Relaxed structures from a DFT study of vanadium (V, which isn't a vacancy) on C's site in SiC (P63mc)

They can include metastable forms and reference structures, such as a clean host or a free molecule. Learned potentials proposed many of the starting structures, and made any amorphous part.

A periodic cell (C47Si48V, charge +1, atomic moments summing to 1.5 μB), relaxed in r2SCAN:
96
Lattice="0 0 10.0772 9.2335 5.3309 0 0 10.6619 0" pbc="T T T"
Si 1.564 2.662 0.002
Si 0.025 5.326 0.008
Si 3.1 5.321 0.009
Si 4.628 7.987 0.005
Si 6.169 10.648 0.012
Si 4.634 13.308 0.008
Si 7.71 13.303 0.002
V 8.244 5.94 1.436
C 1.606 2.731 1.897
C 0.013 5.316 1.895
C 6.178 5.33 1.903
C 3.106 5.367 1.891
C 1.497 8.026 1.869
C 4.611 8 1.888
C 7.708 7.995 1.908
C 6.131 10.621 1.894
C 3.03 10.68 1.873
C 7.67 13.228 1.895
C 4.634 13.327 1.894
Si 1.354 9.877 2.426
Si 4.632 4.443 2.535
Si 1.577 4.485 2.529
Si 0 7.082 2.52
Si 3.061 7.145 2.515
Si 4.575 9.768 2.517
Si 7.695 9.771 2.538
Si 3.096 12.448 2.525
Si 6.135 12.384 2.529
Si 6.126 7.123 2.574
Si 0.141 1.991 2.743
Si 7.619 14.89 2.692
C 3.083 1.783 4.418
C 4.618 4.443 4.423
C 1.551 4.455 4.421
C 3.081 7.117 4.402
C 6.167 7.103 4.446
C 1.501 9.795 4.364
C 4.608 9.767 4.406
C 7.692 9.775 4.427
C 6.15 12.422 4.42
C 9.232 12.431 4.413
C 7.668 15.058 4.519
C 0.028 1.83 4.554
Si 0.007 5.33 5.046
Si 3.086 5.344 5.042
Si 9.232 5.33 5.048
Si 1.539 8.008 5
Si 4.614 7.999 5.044
Si 3.065 10.657 5.005
Si 6.146 10.651 5.045
Si 4.623 13.323 5.046
Si 1.584 2.701 5.094
Si 6.145 5.321 5.077
Si 7.693 8.017 5.088
Si 7.687 13.277 5.078
C 0.015 5.321 6.933
C 3.1 5.327 6.93
C 1.566 7.981 6.886
C 4.629 7.988 6.929
C 0.022 10.644 6.934
C 3.097 10.647 6.894
C 6.165 10.644 6.932
C 4.633 13.318 6.933
C 7.696 13.286 6.938
C 1.575 2.682 6.952
C 6.167 5.321 6.955
C 7.705 7.991 6.964
Si 1.56 6.21 7.548
Si 0.021 8.826 7.492
Si 3.089 8.877 7.543
Si 1.589 11.556 7.506
Si 0.025 3.552 7.565
Si 3.111 3.557 7.577
Si 4.63 6.218 7.564
Si 7.714 6.205 7.552
Si 6.16 8.875 7.567
Si 4.632 11.538 7.551
Si 7.706 11.521 7.574
Si 6.172 14.195 7.562
C 1.57 6.193 9.447
C 7.738 6.198 9.446
C 0.037 8.765 9.358
C 3.095 8.873 9.445
C 4.647 11.537 9.45
C 1.63 11.563 9.381
C 3.108 3.547 9.469
C 0.03 3.552 9.458
C 4.637 6.215 9.458
C 6.164 8.873 9.46
C 7.711 11.525 9.467
C 6.176 14.192 9.456
Si 0.176 10.523 9.777
Si 7.716 8.04 10.049
Si 6.14 5.288 10.058
Si 1.568 7.956 10.064
Si 3.117 10.652 10.069

A periodic cell (C47Si48V, charge +3), relaxed in HSE06:
96
Lattice="0 0 10.0772 9.2335 5.3309 0 0 10.6619 0" pbc="T T T"
Si 0.015 5.327 -0.001
Si 3.073 5.308 0.001
Si 6.16 10.655 0.002
V 7.976 6.045 1.371
C 1.603 2.698 1.889
C 0.017 5.299 1.889
C 3.108 5.338 1.888
C 6.186 5.322 1.887
C 1.505 7.995 1.872
C 4.591 7.996 1.881
C 7.703 7.952 1.885
C 6.149 10.606 1.889
C 3.05 10.664 1.874
C 7.684 13.233 1.89
C 4.641 13.307 1.888
Si 4.613 4.404 2.544
Si 1.575 4.459 2.534
Si 0.001 7.06 2.532
Si 3.066 7.105 2.529
Si 1.554 9.748 2.519
Si 4.601 9.761 2.529
Si 7.712 9.774 2.546
Si 3.105 12.436 2.533
Si 6.145 12.375 2.535
Si 6.059 7.146 2.601
Si 0.159 1.91 2.678
Si 7.646 14.88 2.674
C 1.551 4.431 4.418
C 4.625 4.428 4.423
C 0 7.082 4.417
C 3.079 7.097 4.41
C 6.154 7.093 4.448
C 7.698 9.749 4.424
C 1.521 9.768 4.39
C 4.613 9.754 4.41
C 3.086 12.428 4.417
C 6.157 12.41 4.419
C 0.025 1.786 4.495
C 7.685 15.055 4.491
Si 0.011 5.31 5.048
Si 3.083 5.322 5.044
Si 1.537 7.972 5.027
Si 6.152 10.639 5.045
Si 3.085 10.653 5.028
Si 4.628 13.305 5.048
Si 1.581 2.676 5.08
Si 6.147 5.308 5.073
Si 4.602 7.99 5.055
Si 7.696 7.992 5.074
Si 0.005 10.643 5.052
Si 7.694 13.264 5.078
C 1.563 2.66 6.944
C 0.01 5.31 6.929
C 3.091 5.313 6.926
C 1.554 7.973 6.907
C 4.62 7.979 6.931
C 0.021 10.634 6.935
C 3.092 10.638 6.907
C 6.165 10.637 6.927
C 4.626 13.307 6.929
C 7.698 13.287 6.943
C 6.167 5.312 6.959
C 7.704 7.974 6.96
Si 1.552 6.197 7.549
Si 4.613 6.208 7.547
Si 7.719 6.191 7.534
Si 0.016 8.832 7.516
Si 3.082 8.868 7.546
Si 6.151 8.872 7.548
Si 1.58 11.541 7.517
Si 4.63 11.529 7.549
Si 0.024 3.545 7.551
Si 3.101 3.542 7.566
Si 7.703 11.515 7.566
Si 6.163 14.178 7.55
C 0.024 3.549 9.449
C 1.552 6.194 9.448
C 4.599 6.214 9.445
C 0.023 8.807 9.405
C 3.083 8.868 9.447
C 6.139 8.882 9.445
C 1.605 11.548 9.407
C 4.634 11.53 9.449
C 6.159 14.177 9.448
C 3.092 3.538 9.461
C 7.704 6.2 9.48
C 7.703 11.525 9.461
Si 0.162 10.552 9.881
Si 6.062 5.265 9.994
Si 7.692 8.089 9.993
Si 1.558 2.653 10.072
Si 1.561 7.954 10.058
Si 4.61 7.986 10.069
Si 3.112 10.64 10.06
Si 4.614 13.294 10.076
Si 7.701 13.295 10.072

A periodic cell (C47Si48V, charge +2, net moment 1 μB), relaxed in HSE06:
96
Lattice="0 0 10.0772 9.2335 5.3309 0 0 10.6619 0" pbc="T T T"
Si 1.551 2.683 0.007
Si 4.613 2.666 0.011
Si 3.074 5.342 0.011
Si 0.011 5.356 0.012
Si 4.61 8.014 0.005
Si 6.156 10.681 0.013
Si 7.697 13.33 0.007
V 8.048 6.037 1.364
C 1.586 2.738 1.903
C 4.624 2.686 1.9
C -0.001 5.335 1.9
C 3.089 5.38 1.897
C 6.15 5.365 1.902
C 1.489 8.038 1.877
C 4.586 8.028 1.892
C 7.676 8.005 1.903
C 6.129 10.645 1.898
C 3.029 10.702 1.879
C 7.666 13.271 1.903
Si 3.088 1.812 2.536
Si 1.56 4.497 2.539
Si 3.053 7.152 2.529
Si 1.468 9.827 2.487
Si 4.579 9.793 2.529
Si 6.129 12.413 2.539
Si 9.219 12.43 2.535
Si 4.606 4.456 2.55
Si 6.078 7.163 2.596
Si 7.688 9.797 2.551
Si 0.131 1.943 2.695
Si 7.632 14.934 2.684
C 3.074 1.801 4.424
C 1.539 4.47 4.427
C 4.609 4.461 4.432
C 3.069 7.134 4.413
C 1.5 9.809 4.384
C 4.601 9.788 4.414
C 7.685 9.79 4.434
C 6.143 12.444 4.427
C 9.222 12.45 4.423
C 0.018 1.832 4.518
C 6.151 7.124 4.454
C 7.667 15.083 4.51
Si 1.528 8.015 5.021
Si 3.068 10.683 5.022
Si 1.569 2.714 5.087
Si 4.614 2.68 5.054
Si 6.135 5.341 5.079
Si 3.072 5.359 5.05
Si 9.222 5.351 5.058
Si 4.598 8.021 5.055
Si 7.686 8.03 5.082
Si 6.14 10.674 5.051
Si 9.232 10.678 5.054
Si 7.68 13.3 5.084
C 0.011 0.007 6.944
C 4.619 2.678 6.938
C 0.002 5.344 6.938
C 3.083 5.348 6.935
C 1.55 8.006 6.903
C 4.614 8.012 6.935
C 3.086 10.669 6.905
C 6.155 10.67 6.936
C 7.688 13.316 6.949
C 1.558 2.698 6.952
C 6.156 5.344 6.963
C 7.695 8.01 6.965
Si 1.576 0.915 7.515
Si 7.703 6.228 7.548
Si 0.009 8.859 7.513
Si 0.014 3.576 7.563
Si 3.094 3.577 7.578
Si 1.545 6.232 7.556
Si 4.61 6.241 7.561
Si 3.076 8.9 7.55
Si 6.146 8.902 7.561
Si 7.695 11.547 7.578
Si 4.622 11.561 7.556
Si 6.157 14.215 7.562
C 0.025 8.818 9.392
C 1.618 11.583 9.396
C 0.021 3.581 9.459
C 3.089 3.57 9.472
C 1.551 6.222 9.454
C 4.604 6.243 9.455
C 7.711 6.225 9.47
C 3.081 8.898 9.451
C 6.142 8.907 9.455
C 4.633 11.561 9.456
C 7.699 11.556 9.472
C 6.156 14.208 9.458
Si 0.184 10.565 9.852
Si 6.072 5.293 10.04
Si 7.698 8.111 10.036
Si 1.557 7.982 10.066
Si 3.111 10.674 10.068

A periodic cell (C47Si48V, charge +1, net moment 2 μB), relaxed in HSE06:
96
Lattice="0 0 10.0772 9.2335 5.3309 0 0 10.6619 0" pbc="T T T"
Si 4.603 2.661 0.004
Si 3.058 5.319 0.01
Si 1.522 7.978 0.001
Si 4.6 7.978 0.007
Si 7.666 7.995 0.001
Si 6.138 10.656 0.011
Si 9.207 10.657 0.008
V 1.026 11.223 1.436
C 1.522 2.644 1.905
C 4.62 2.666 1.888
C 3.091 5.293 1.893
C 6.205 5.35 1.868
C 1.56 7.906 1.897
C 4.594 7.993 1.895
C 7.621 8.063 1.894
C 3.062 10.646 1.91
C 9.221 10.645 1.895
C 6.135 10.694 1.895
C 7.737 13.364 1.871
Si 7.878 4.551 2.419
Si 1.532 4.429 2.534
Si 4.655 4.436 2.515
Si 3.094 7.051 2.529
Si 6.131 7.118 2.52
Si 4.612 9.774 2.537
Si 7.656 9.815 2.528
Si 9.23 12.415 2.523
Si 6.171 12.477 2.517
Si 3.103 1.791 2.574
Si 9.084 7.28 2.698
Si 1.645 9.545 2.74
C 1.539 4.439 4.424
C 4.622 4.434 4.403
C 7.733 4.465 4.356
C 0.002 7.1 4.416
C 3.082 7.09 4.421
C 6.149 7.113 4.413
C 4.618 9.774 4.427
C 7.682 9.786 4.419
C 3.067 12.431 4.446
C 6.153 12.449 4.405
C 9.206 7.153 4.525
C 1.57 9.723 4.553
Si 0.002 0.002 5.049
Si 4.62 2.667 5.044
Si 3.085 5.318 5.042
Si 6.167 5.325 4.997
Si 4.612 7.991 5.045
Si 6.151 10.675 5.043
Si 9.227 10.659 5.045
Si 7.697 13.341 5.001
Si 1.537 2.68 5.079
Si 1.548 7.94 5.092
Si 7.655 8.029 5.078
Si 3.096 10.653 5.088
C 4.604 2.66 6.931
C 3.064 5.313 6.931
C 6.131 5.315 6.884
C 9.207 5.32 6.936
C 4.601 7.989 6.932
C 7.659 8.017 6.939
C 6.135 10.663 6.932
C 9.219 10.653 6.932
C 7.672 13.319 6.891
C 1.526 2.66 6.959
C 1.536 7.956 6.951
C 3.067 10.656 6.966
Si 6.145 3.55 7.542
Si 4.6 6.207 7.548
Si 7.635 6.232 7.492
Si 7.677 11.545 7.55
Si 9.215 14.169 7.503
Si 1.517 0.879 7.557
Si 3.072 3.545 7.566
Si 1.527 6.191 7.577
Si 3.065 8.866 7.565
Si 6.126 8.891 7.574
Si 9.209 8.883 7.562
Si 4.608 11.553 7.568
C 6.139 3.547 9.444
C 4.58 6.207 9.447
C 7.575 6.248 9.359
C 7.669 11.533 9.449
C 9.199 14.132 9.378
C 3.064 3.542 9.46
C 1.519 6.199 9.469
C 3.062 8.861 9.458
C 6.127 8.885 9.467
C 9.204 8.881 9.457
C 1.495 11.523 9.455
C 4.604 11.55 9.462
Si 9.023 5.243 9.778
Si 1.51 2.701 10.059
Si 6.107 5.326 10.064
Si 3.104 10.621 10.052
Si 7.667 13.298 10.067

A periodic cell (C47Si48V, net moment 3 μB), relaxed in HSE06:
96
Lattice="0 0 10.0772 9.2335 5.3309 0 0 10.6619 0" pbc="T T T"
Si 4.597 2.655 0.004
Si 3.059 5.316 0.011
Si 1.512 7.983 0.009
Si 4.595 7.977 0.009
Si 7.669 7.981 0.009
Si 6.132 10.654 0.011
Si 9.206 10.654 0.009
V 1.015 0.585 1.479
C 1.516 2.669 1.911
C 4.616 2.666 1.888
C 3.103 5.291 1.894
C 6.218 5.351 1.868
C 1.568 7.87 1.901
C 4.593 7.992 1.896
C 7.6 8.085 1.901
C 3.068 10.642 1.911
C 9.218 10.645 1.896
C 6.132 10.704 1.894
C 7.742 13.371 1.869
Si 7.948 4.588 2.388
Si 1.538 4.433 2.529
Si 4.667 4.435 2.511
Si 3.097 7.045 2.529
Si 6.13 7.119 2.518
Si 4.606 9.779 2.529
Si 7.649 9.823 2.528
Si 9.229 12.412 2.518
Si 6.172 12.486 2.511
Si 3.09 1.785 2.576
Si 9.064 7.297 2.695
Si 1.616 9.531 2.697
C 7.742 4.47 4.346
C 1.541 4.447 4.424
C 4.627 4.435 4.402
C 0.002 7.101 4.415
C 3.086 7.089 4.422
C 6.15 7.114 4.414
C 4.621 9.774 4.423
C 7.681 9.79 4.421
C 6.153 12.452 4.402
C 3.065 1.77 4.45
C 9.203 7.167 4.531
C 1.574 9.718 4.532
Si 0.01 0.006 5.038
Si 4.619 2.667 5.043
Si 3.089 5.319 5.042
Si 6.177 5.324 4.992
Si 4.614 7.992 5.044
Si 6.15 10.678 5.042
Si 9.228 10.661 5.044
Si 7.699 13.349 4.993
Si 1.534 2.685 5.078
Si 1.55 7.945 5.084
Si 7.656 8.031 5.084
Si 3.092 10.648 5.078
C 4.603 2.658 6.93
C 3.067 5.312 6.932
C 6.135 5.314 6.883
C 9.213 5.319 6.928
C 1.535 7.954 6.945
C 4.6 7.989 6.932
C 7.656 8.014 6.945
C 6.133 10.662 6.932
C 9.218 10.652 6.932
C 7.67 13.318 6.883
C 1.526 2.66 6.958
C 3.066 10.653 6.958
Si 6.145 3.548 7.542
Si 4.604 6.205 7.548
Si 7.646 6.224 7.503
Si 7.676 11.546 7.548
Si 9.213 14.172 7.503
Si 1.518 0.876 7.567
Si 3.07 3.543 7.571
Si 1.527 6.191 7.579
Si 3.061 8.866 7.566
Si 6.125 8.889 7.578
Si 9.208 8.88 7.566
Si 4.603 11.549 7.571
C 1.502 0.868 9.45
C 6.135 3.542 9.444
C 4.583 6.206 9.446
C 7.592 6.232 9.363
C 7.665 11.529 9.447
C 9.192 14.122 9.364
C 3.059 3.539 9.463
C 1.519 6.197 9.469
C 3.055 8.857 9.458
C 6.125 8.88 9.469
C 9.197 8.881 9.458
C 4.594 11.542 9.463
Si 9.045 5.223 9.857
Si 1.497 2.686 10.062
Si 6.116 5.325 10.065
Si 3.074 10.616 10.062
Si 7.669 13.297 10.065

A periodic cell (C47Si48V, charge -1), relaxed in HSE06:
96
Lattice="0 0 10.0772 9.2335 5.3309 0 0 10.6619 0" pbc="T T T"
Si 1.498 2.655 0.01
Si 4.603 2.669 0.011
Si 3.057 5.319 0.014
Si 1.525 8.004 0.014
Si 4.608 7.985 0.01
Si 7.681 7.987 0.016
Si 6.144 10.666 0.017
Si 9.214 10.657 0.014
Si 7.686 13.321 0
V 0.904 11.043 1.451
C 1.539 2.651 1.901
C 0.001 5.322 1.899
C 3.099 5.298 1.895
C 6.212 5.349 1.867
C 1.577 7.923 1.908
C 4.61 7.992 1.895
C 7.631 8.072 1.904
C 3.094 10.641 1.911
C 6.147 10.699 1.898
C 4.618 13.325 1.891
C 7.742 13.362 1.875
Si 7.984 15.264 2.37
Si 1.543 4.412 2.521
Si 4.666 4.437 2.503
Si 0.007 7.101 2.519
Si 3.101 7.06 2.523
Si 6.149 7.114 2.51
Si 4.616 9.782 2.524
Si 7.67 9.813 2.524
Si 6.179 12.484 2.509
Si 9.128 7.215 2.638
Si 3.067 12.424 2.558
Si 1.68 9.582 2.793
C 1.549 4.447 4.419
C 4.629 4.434 4.395
C 0.015 7.109 4.421
C 3.097 7.09 4.422
C 6.16 7.113 4.408
C 4.64 9.776 4.424
C 7.695 9.797 4.417
C 3.07 12.426 4.443
C 6.163 12.454 4.405
C 7.744 15.13 4.352
C 9.216 7.166 4.505
C 1.608 9.709 4.606
Si 0.006 5.334 5.041
Si 3.096 5.317 5.037
Si 6.184 5.318 4.979
Si 4.629 7.994 5.04
Si 0.021 10.672 5.018
Si 6.165 10.681 5.04
Si 4.622 13.328 5.034
Si 7.707 13.361 4.995
Si 1.536 2.679 5.065
Si 1.567 7.939 5.106
Si 7.676 8.033 5.058
Si 3.118 10.652 5.099
C 1.532 2.664 6.949
C 4.609 2.664 6.926
C 3.069 5.316 6.931
C 6.128 5.316 6.865
C 9.213 5.332 6.917
C 4.61 7.994 6.931
C 7.664 8.03 6.921
C 6.145 10.671 6.933
C 9.227 10.657 6.934
C 7.682 13.325 6.892
C 1.544 7.955 6.964
C 3.083 10.662 6.97
Si 6.152 3.556 7.541
Si 4.607 6.209 7.547
Si 7.631 6.242 7.463
Si 9.225 14.19 7.511
Si 1.525 0.882 7.566
Si 3.073 3.545 7.575
Si 1.532 6.195 7.588
Si 3.073 8.873 7.572
Si 6.137 8.896 7.576
Si 9.218 8.881 7.565
Si 4.614 11.559 7.578
Si 7.687 11.554 7.554
C 7.532 6.278 9.301
C 6.144 3.555 9.443
C 4.578 6.213 9.444
C 1.519 11.535 9.43
C 7.679 11.546 9.45
C 9.21 14.175 9.383
C 3.058 3.543 9.464
C 1.521 6.212 9.477
C 3.072 8.868 9.46
C 6.137 8.897 9.468
C 9.21 8.882 9.459
C 4.608 11.558 9.467
Si 9.002 5.332 9.766
Si 6.112 5.337 10.067
Si 3.088 10.636 10.066

A periodic cell (C47Si48V, charge -1), relaxed in HSE06 with forces of up to 0.21 eV/Å left:
96
Lattice="0 0 10.0772 9.2335 5.3309 0 0 10.6619 0" pbc="T T T"
Si 4.607 2.66 0.007
Si 3.067 5.319 0.013
Si 1.517 7.998 0.016
Si 4.601 7.985 0.01
Si 7.679 7.983 0.01
Si 6.139 10.661 0.013
Si 9.216 10.656 0.01
V 0.897 11.171 1.502
C 1.528 2.675 1.907
C 4.619 2.667 1.888
C 3.11 5.294 1.895
C 6.216 5.354 1.868
C 1.581 7.874 1.905
C 4.605 7.995 1.896
C 7.611 8.092 1.898
C 3.082 10.647 1.907
C 6.138 10.705 1.895
C 9.229 10.651 1.895
C 7.743 13.364 1.869
Si 8.007 15.277 2.367
Si 1.544 4.429 2.525
Si 4.673 4.438 2.505
Si 0.003 7.092 2.513
Si 3.106 7.05 2.526
Si 6.144 7.115 2.511
Si 4.605 9.784 2.524
Si 7.66 9.825 2.524
Si 6.18 12.487 2.505
Si 3.078 12.435 2.559
Si 9.093 7.317 2.698
Si 1.641 9.55 2.704
C 4.634 4.436 4.4
C 1.552 4.452 4.422
C 0.012 7.106 4.413
C 3.098 7.09 4.422
C 6.161 7.117 4.411
C 4.633 9.777 4.422
C 7.691 9.797 4.419
C 3.072 12.433 4.444
C 6.161 12.455 4.4
C 7.745 15.131 4.354
C 9.215 7.177 4.539
C 1.594 9.719 4.543
Si 0.005 5.336 5.041
Si 3.099 5.32 5.04
Si 6.19 5.322 4.987
Si 4.626 7.996 5.041
Si 0.019 10.671 5.019
Si 6.159 10.683 5.039
Si 4.625 13.33 5.037
Si 7.705 13.359 4.989
Si 1.543 2.688 5.078
Si 1.563 7.95 5.083
Si 7.668 8.037 5.08
Si 3.103 10.65 5.079
C 4.61 2.661 6.928
C 3.075 5.315 6.932
C 6.139 5.318 6.879
C 9.221 5.323 6.913
C 1.546 7.955 6.944
C 4.609 7.993 6.932
C 7.663 8.022 6.941
C 6.142 10.667 6.931
C 9.228 10.655 6.932
C 7.677 13.319 6.881
C 1.535 2.665 6.957
C 3.077 10.658 6.957
Si 6.154 3.552 7.541
Si 4.612 6.209 7.55
Si 7.653 6.228 7.492
Si 9.221 14.177 7.496
Si 3.077 3.545 7.575
Si 1.536 6.196 7.581
Si 3.068 8.872 7.569
Si 6.134 8.894 7.579
Si 9.219 8.882 7.567
Si 1.523 11.54 7.567
Si 4.609 11.553 7.575
Si 7.685 11.55 7.55
C 7.59 6.246 9.343
C 9.202 14.124 9.349
C 1.521 0.879 9.432
C 6.146 3.549 9.443
C 4.591 6.211 9.446
C 7.675 11.533 9.446
C 3.067 3.543 9.465
C 1.528 6.202 9.47
C 3.063 8.868 9.46
C 6.133 8.887 9.468
C 9.21 8.881 9.458
C 4.602 11.549 9.465
Si 9.059 5.244 9.821
Si 1.509 2.668 10.072
Si 6.129 5.333 10.07
Si 3.066 10.635 10.075
Si 7.684 13.305 10.07

A periodic cell (C47Si48V, charge -2, net moment 1 μB), relaxed in HSE06:
96
Lattice="0 0 10.0772 9.2335 5.3309 0 0 10.6619 0" pbc="T T T"
Si 1.485 2.656 0.018
Si 4.598 2.658 0.01
Si 3.062 5.315 0.015
Si 1.516 8.011 0.022
Si 4.608 7.982 0.012
Si 7.698 7.965 0.027
Si 6.14 10.658 0.016
Si 9.217 10.657 0.013
V 0.956 11.174 1.473
C 1.534 2.692 1.915
C 3.116 5.299 1.895
C 6.23 5.354 1.865
C 1.586 7.884 1.91
C 4.612 7.994 1.896
C 7.615 8.097 1.912
C 3.102 10.638 1.91
C 6.147 10.711 1.896
C 9.232 10.659 1.898
C 4.615 13.325 1.888
C 7.752 13.377 1.868
Si 8.048 15.304 2.343
Si 1.55 4.425 2.519
Si 4.679 4.437 2.499
Si 0.007 7.1 2.512
Si 3.11 7.055 2.523
Si 6.151 7.119 2.509
Si 4.611 9.789 2.518
Si 7.666 9.826 2.526
Si 6.183 12.495 2.499
Si 3.048 1.764 2.565
Si 9.114 7.269 2.661
Si 1.65 9.573 2.71
C 7.755 4.477 4.341
C 4.636 4.437 4.395
C 1.553 4.463 4.421
C 0.014 7.112 4.415
C 3.104 7.092 4.422
C 6.164 7.116 4.411
C 4.644 9.778 4.421
C 7.695 9.804 4.421
C 3.069 12.432 4.446
C 6.163 12.459 4.398
C 9.213 7.189 4.524
C 1.605 9.712 4.553
Si 0.032 0.02 5.001
Si 4.622 2.668 5.031
Si 0.008 5.341 5.04
Si 3.101 5.323 5.038
Si 6.197 5.32 4.977
Si 4.631 7.998 5.039
Si 6.164 10.686 5.038
Si 7.708 13.369 4.981
Si 1.536 2.693 5.068
Si 1.569 7.951 5.085
Si 7.675 8.041 5.072
Si 3.108 10.648 5.078
C 1.533 2.666 6.95
C 4.609 2.661 6.925
C 3.075 5.315 6.932
C 6.138 5.316 6.869
C 9.222 5.327 6.902
C 1.545 7.953 6.947
C 4.612 7.993 6.931
C 7.662 8.025 6.935
C 6.143 10.669 6.933
C 9.228 10.658 6.933
C 7.678 13.323 6.877
C 3.08 10.656 6.955
Si 6.153 3.553 7.539
Si 4.615 6.208 7.549
Si 7.652 6.229 7.482
Si 9.222 14.184 7.496
Si 3.073 3.541 7.579
Si 1.536 6.197 7.586
Si 3.07 8.871 7.569
Si 6.138 8.893 7.584
Si 9.218 8.881 7.568
Si 1.524 11.541 7.57
Si 4.607 11.554 7.577
Si 7.686 11.555 7.551
C 7.581 6.243 9.325
C 9.2 14.138 9.348
C 6.142 3.547 9.441
C 4.589 6.207 9.444
C 1.523 11.532 9.418
C 7.676 11.537 9.446
C 3.057 3.536 9.467
C 1.528 6.209 9.474
C 3.071 8.859 9.457
C 6.143 8.884 9.473
C 9.207 8.887 9.457
C 4.601 11.547 9.465
Si 9.06 5.268 9.831
Si 6.131 5.333 10.066
Si 3.068 10.624 10.076
Si 7.686 13.312 10.07

A periodic cell (C47Si48V, charge -3), relaxed in HSE06:
96
Lattice="0 0 10.0772 9.2335 5.3309 0 0 10.6619 0" pbc="T T T"
Si 1.456 2.636 0.022
Si 4.582 2.645 0.011
Si 3.054 5.31 0.017
Si 7.711 7.944 0.039
Si 1.502 8.039 0.04
Si 4.6 7.981 0.015
Si 3.012 10.605 0.022
Si 6.125 10.652 0.017
Si 9.213 10.655 0.015
V 0.989 0.57 1.49
C 1.532 2.708 1.924
C 4.611 2.662 1.891
C 3.121 5.297 1.896
C 6.234 5.356 1.867
C 1.587 7.858 1.924
C 4.609 7.991 1.901
C 7.6 8.106 1.923
C 3.113 10.637 1.924
C 6.148 10.714 1.896
C 9.226 10.658 1.901
C 7.755 13.383 1.867
Si 8.075 15.322 2.332
Si 1.552 4.426 2.517
Si 4.68 4.434 2.497
Si 3.111 7.049 2.529
Si 0.004 7.096 2.513
Si 6.146 7.117 2.512
Si 4.609 9.793 2.517
Si 7.661 9.83 2.529
Si 6.18 12.496 2.496
Si 3.043 1.757 2.576
Si 9.108 7.294 2.659
Si 1.636 9.57 2.657
C 7.756 4.477 4.337
C 4.635 4.436 4.397
C 1.553 4.47 4.421
C 0.009 7.111 4.416
C 3.105 7.091 4.427
C 6.163 7.113 4.415
C 4.649 9.771 4.421
C 7.694 9.804 4.427
C 6.159 12.457 4.397
C 3.067 1.771 4.452
C 9.21 7.193 4.524
C 1.603 9.709 4.523
Si 4.618 2.666 5.034
Si 0.007 5.343 5.044
Si 3.1 5.323 5.042
Si 6.199 5.318 4.979
Si 4.632 7.996 5.044
Si 0.037 10.682 4.99
Si 6.161 10.684 5.042
Si 7.705 13.37 4.978
Si 1.534 2.697 5.065
Si 1.567 7.957 5.078
Si 7.675 8.039 5.078
Si 3.104 10.64 5.065
C 1.528 2.667 6.942
C 4.603 2.657 6.928
C 3.072 5.313 6.937
C 6.137 5.313 6.872
C 9.221 5.323 6.891
C 1.539 7.952 6.942
C 4.607 7.99 6.934
C 7.657 8.018 6.942
C 3.075 10.651 6.942
C 6.138 10.666 6.937
C 9.224 10.656 6.935
C 7.67 13.32 6.872
Si 6.147 3.548 7.543
Si 7.659 6.219 7.496
Si 9.216 14.184 7.495
Si 3.064 3.536 7.585
Si 1.531 6.199 7.593
Si 4.613 6.205 7.554
Si 3.062 8.872 7.572
Si 6.134 8.887 7.592
Si 9.215 8.877 7.572
Si 1.521 11.539 7.569
Si 4.595 11.547 7.585
Si 7.681 11.553 7.554
C 7.596 6.22 9.335
C 9.184 14.13 9.335
C 1.517 0.876 9.391
C 6.131 3.54 9.443
C 4.588 6.203 9.447
C 7.666 11.532 9.447
C 3.044 3.529 9.471
C 1.522 6.214 9.48
C 3.064 8.85 9.456
C 6.142 8.873 9.479
C 9.196 8.889 9.456
C 4.579 11.533 9.471
Si 9.101 5.254 9.882
Si 6.134 5.328 10.067
Si 7.681 13.31 10.066

A periodic cell (C47Si48V, charge +4, net moment 1 μB), relaxed in HSE06 with forces of up to 0.11 eV/Å left:
96
Lattice="0 0 10.0772 9.2335 5.3309 0 0 10.6619 0" pbc="T T T"
Si 0.016 5.334 0.001
Si 3.071 5.308 0
Si 6.161 10.656 0.001
Si 4.61 13.29 0
V 7.907 6.075 1.371
C 1.608 2.7 1.885
C 0.017 5.3 1.89
C 3.107 5.337 1.888
C 6.176 5.324 1.888
C 1.508 7.991 1.878
C 4.585 8 1.881
C 7.701 7.953 1.886
C 6.152 10.607 1.889
C 3.056 10.664 1.879
C 7.684 13.228 1.887
C 4.641 13.305 1.889
Si 1.575 4.462 2.538
Si 0.002 7.058 2.538
Si 3.069 7.096 2.536
Si 4.611 9.763 2.536
Si 3.107 12.436 2.539
Si 6.143 12.374 2.539
Si 4.601 4.397 2.552
Si 6.035 7.158 2.618
Si 1.625 9.708 2.561
Si 7.712 9.787 2.553
Si 0.168 1.915 2.654
Si 7.648 14.869 2.656
C 1.552 4.429 4.419
C 4.626 4.426 4.426
C 0.002 7.081 4.42
C 3.08 7.093 4.416
C 7.7 9.748 4.426
C 1.531 9.762 4.408
C 4.616 9.754 4.415
C 3.088 12.426 4.419
C 6.159 12.409 4.421
C 0.026 1.776 4.473
C 6.152 7.093 4.453
C 7.692 15.057 4.475
Si 0.014 5.308 5.05
Si 3.083 5.319 5.048
Si 1.539 7.962 5.038
Si 0.007 10.642 5.047
Si 6.155 10.639 5.049
Si 3.094 10.655 5.038
Si 4.63 13.303 5.05
Si 1.583 2.673 5.072
Si 6.147 5.306 5.066
Si 4.598 7.992 5.063
Si 7.698 7.991 5.066
Si 7.696 13.262 5.073
C 1.561 2.66 6.941
C 0.01 5.311 6.93
C 3.089 5.312 6.928
C 1.553 7.973 6.917
C 4.619 7.981 6.936
C 0.018 10.637 6.945
C 3.093 10.639 6.917
C 6.165 10.639 6.929
C 4.626 13.305 6.93
C 7.698 13.289 6.942
C 6.163 5.309 6.956
C 7.705 7.977 6.956
Si 0.025 3.549 7.547
Si 4.609 6.209 7.544
Si 7.705 6.199 7.507
Si 0.012 8.825 7.511
Si 6.149 8.875 7.545
Si 1.586 11.549 7.51
Si 6.16 14.175 7.547
Si 3.102 3.543 7.564
Si 1.551 6.195 7.553
Si 3.082 8.868 7.552
Si 4.632 11.53 7.553
Si 7.703 11.513 7.564
C 0.029 3.555 9.447
C 4.601 6.215 9.442
C 0.017 8.81 9.425
C 6.142 8.88 9.443
C 1.604 11.555 9.423
C 6.156 14.169 9.447
C 3.094 3.54 9.458
C 1.553 6.199 9.452
C 7.713 6.194 9.493
C 3.083 8.868 9.451
C 4.631 11.528 9.453
C 7.704 11.525 9.46
Si 0.144 10.568 9.751
Si 6.041 5.246 9.988
Si 7.7 8.112 9.99
Si 1.562 2.667 10.072
Si 1.568 7.956 10.065
Si 4.612 7.986 10.068
Si 3.115 10.634 10.065
Si 7.692 13.287 10.074
